DFT results

Q: What does HSE06 give for AlIn3P3Sb (Pm) (-2.4% uniaxial strain along [100])?
A: The calculated bandgap is 1.0 eV.

Task: estimate the PBEsol result for Y₂Si₂S₇ (#12) (remark: without LO-TO splitting).
Answer: highest phonon wavenumber at q = 0 (without LO–TO splitting) 527 cm-1